Calculated properties

We ran r2SCAN with semicore states on an O atom (bonded to 1 In, 1 Ga and 1 Zn at 1.86 to 2.08 Å) in low-density amorphous structure of InGaZnO4 at 4.75 grams per cubic centimetre (pristine, quenched model 4) (remark: such values missed their lab check; a learned potential made the glass) and found that its C_Q (e²qQ/h) of ¹⁷O is 4.87 MHz.